Computed values

Q: What does MS-PBEl give for Nb2WRh3Al6 (space group Cmmm, #65)?
A: The density of states within about 0.4 eV of the Fermi level is 0.435 states/eV per atom and the energy of mixing from NbRhAl2 and WRhAl2 in the P4/mmm structure is -3.752 meV/atom.

Task: estimate the PET-OMat-S (machine-learned potential) result for the neutral zirconium vacancy (V_Zr) in ZrTi3C2S2 (space group P3m1, #156) (pure-element reservoirs, 32-atom supercell).
Answer: formation energy 4.25 eV

Task: estimate the HSE06 result for the (010) face of TaNb2Mo3 (space group Cmmm, #65) (4.6-Å-thick slab).
Answer: work function 4.64 eV

Q: What does PBEsol give for a substitutional phosphorus impurity at the selenium site (P_Se) in BiSeO (space group I4/mmm, #139) (1 out of 10) (remark: doubtful: the moment doesn't fit the electron count, so bands are partly filled on this k-mesh)?
A: The net spin moment of the cell is 0.886 μB and the largest spin moment on one atom is 0.141 μB.

Q: What does HSE06 give for Cu2ZrTe3 (space group C2/m, #12)?
A: The calculated band gap is 0.42 eV.

Task: estimate the HSE06 result for the (100) face of Sr2NbO4 (space group I4/mmm, #139) (6.0-Å-thick slab).
Answer: calculated band gap 0.00 eV

Task: estimate the r²SCAN+SOC result for a substitutional lead impurity at the silver site (Pb_Ag) (11-fold site) in La2Ag3Cu2 (space group C2/m, #12) (1 out of 12).
Answer: density of states within about 0.4 eV of the Fermi level 0.573 states/eV per atom

Q: What does SCAN+rVV10 give for the neutral indium vacancy (V_In) in Ti4InGeC2 (space group P-6m2, #187) (supercell of 32 atoms)?
A: The density of states within about 0.4 eV of the Fermi level is 0.481 states/eV per atom.

Task: estimate the PBEsol+DMFT result for Rh4NiZnIn2 (space group P4/mmm).
Answer: largest lasting moment of a d shell in the paramagnet 0.776 μB and largest instantaneous moment of a d shell 1.151 μB

Q: What does PBEsol give for Ba4SnF10 (space group I4/m)?
A: The bulk modulus is 66 GPa.

Q: What does r²SCAN+D3(BJ)-ATM give for the (010) surface of LiCNS (space group Pnma) (9.1 Å film)?
A: The calculated band gap is 4.19 eV.

Task: estimate the LDA result for the (010) surface of Ti2N2O (space group Cmc21) (9.0 Å film).
Answer: ionization potential 5.09 eV

Q: What does r²SCAN+D3(BJ) give for SrMgAgSn2 (space group I-4m2, #119)?
A: The density of states within about 0.2 eV of the Fermi level is 0.209 states/eV per atom.

Task: estimate the HISS+SOC result for AuRhO2 (space group P63/mmc, #194).
Answer: calculated smallest direct gap 2.995 eV

Q: What does PBEsol give for a neutral mercury-on-cadmium antisite (Hg_Cd) (next to 3 S and 1 Te) in Cd4HgS3Te2 (space group Cm, #8) (supercell of 30 atoms)?
A: The calculated gap between filled and empty levels is 0.000 eV.

Task: estimate the HSE06 result for a substitutional molybdenum impurity at the phosphorus site (Mo_P) in AgCu2PS4 (space group Pmn21, #31) (1 out of 4).
Answer: substitution energy 0.13 eV